DFT results

| Compound | System | Method | Remark | O 1s binding energy shift in the initial-state approximation, relative to the O mean in the pristine film [eV] | O 1s binding energy shift in the initial-state approximation, relative to the same atom without the defect [eV] |
|---|---|---|---|---|---|
| non-crystalline In–Ga–Zn oxide with [In]:[Ga]:[Zn] = 3:2:1 | O atom (bonded to 2 In, 1 Ga and 1 Zn; 3.41 Å from the defect) at an O vacancy with one H 2.4 Å away (charge -1; as H on metal; the missing O was bonded to 1 In, 1 Ga and 2 Zn; the metals nearest to the vacant site are In at 1.7 Å, In at 1.9 Å, Ga at 2.5 Å, In at 2.5 Å and In at 3.4 Å) | r²SCAN | not checked against measurements; a learned potential made the glass; it may ionize in a larger cell; metals trap two of the electrons, and in HSE06 such forms are almost never as stable as charge +1; without the cell's charged background, about 0.2 eV higher per unit of positive charge; with the core hole its sign may differ | 0.11 | -0.28 |
| amorphous In-Zn oxide (In:Zn = 5:1) | O atom (bonded to 3 In and 1 Zn; 3.07 Å from the defect) at an O vacancy holding two H (charge 0; as two H on metals; the missing O was bonded to 3 In; nearest metals In at 1.8 Å, In at 2.3 Å, In at 2.4 Å, In at 3.1 Å and In at 3.3 Å) | r²SCAN | not checked against measurements; a learned potential made the glass; with the core hole its sign may differ | 0.45 | 0.13 |
| non-crystalline In–Ga–Zn oxide with [In]:[Ga]:[Zn] = 1:3:2 | O atom (bonded to 1 In, 1 Ga and 1 Zn; 3.47 Å from the defect) at an O vacancy with one H 2.5 Å away (charge -1; as H on metal; the missing O was bonded to 2 In, 1 Ga and 1 Zn; the metals nearest to the vacant site are In at 1.8 Å, In at 1.9 Å, Ga at 2.3 Å, Zn at 2.5 Å and Zn at 3.7 Å) | r²SCAN | not checked against measurements; a learned potential made the glass; metals trap two of the electrons, and in HSE06 such forms are almost never as stable as charge +1; without the cell's charged background, about 0.2 eV higher per unit of positive charge; with the core hole its sign may differ | -0.58 | -0.33 |
| amorphous Ga-Zn-O with Ga:Zn = 1:2 | O atom (bonded to 1 Ga and 3 Zn; 3.82 Å from the defect) at an O vacancy (charge +2; the missing O was bonded to 1 Ga and 3 Zn; nearest metals Zn at 2.1 Å, Zn at 2.3 Å, Zn at 2.5 Å, Ga at 3.1 Å and Zn at 3.3 Å) | r²SCAN | not checked against measurements; a learned potential made the glass; includes a lasting rearrangement of the glass; without the cell's charged background, about 0.2 eV higher per unit of positive charge; with the core hole its sign may differ | 0.20 | 0.57 |
| amorphous In-Ga-O with In:Ga = 1:1 | O atom (of a hydroxyl; neighbours In at 2.18 Å (which has 4 O), In at 2.24 Å (6 O), Ga at 2.24 Å (5 O); H at 0.976 Å; 0.98 Å from the defect) at interstitial H (charge -1; as a hydroxyl; nearest metals In at 2.4 Å, Ga at 2.6 Å, In at 2.8 Å, Ga at 3.1 Å and Ga at 3.3 Å) | r²SCAN | not checked against measurements; a learned potential made the glass; metals trap two of the electrons, and in HSE06 such forms are almost never as stable as charge +1; without the cell's charged background, about 0.2 eV higher per unit of positive charge; with the core hole its sign may differ | 0.81 | 1.61 |
| non-crystalline In–Ga–Zn oxide with [In]:[Ga]:[Zn] = 1:3:6 | O atom (bonded to 1 Ga and 2 Zn; 2.76 Å from the defect) at interstitial H (charge -1; as H on metal; nearest metals Zn at 1.7 Å, Ga at 1.9 Å, Ga at 2.8 Å, In at 2.8 Å and Zn at 2.9 Å) | r²SCAN | not checked against measurements; a learned potential made the glass; usually not the lowest form at this charge; without the cell's charged background, about 0.2 eV higher per unit of positive charge; with the core hole its sign may differ | -0.37 | -0.12 |
| amorphous Ga-Zn-O with Ga:Zn = 1:5 | O atom (bonded to 1 Ga and 2 Zn; 3.77 Å from the defect) at interstitial H (charge +1; as a hydroxyl; nearest metals Ga at 2.4 Å, Zn at 2.4 Å, Zn at 2.5 Å, Ga at 2.6 Å and Zn at 2.7 Å) | r²SCAN | not checked against measurements; a learned potential made the glass; without the cell's charged background, about 0.2 eV higher per unit of positive charge; with the core hole its sign may differ | -0.12 | 0.11 |
| non-crystalline In–Ga–Zn oxide with [In]:[Ga]:[Zn] = 2:3:1 | O atom (bonded to 1 In, 2 Ga and 1 Zn; 2.39 Å from the defect) at an O vacancy holding one H (charge +1; as H on metal; the missing O was bonded to 1 In and 2 Ga; nearest metals Ga at 1.8 Å, In at 2.2 Å, Ga at 2.5 Å, Ga at 3.4 Å and Ga at 3.8 Å) | r²SCAN | not checked against measurements; a learned potential made the glass; without the cell's charged background, about 0.2 eV higher per unit of positive charge; with the core hole its sign may differ | 1.30 | 0.21 |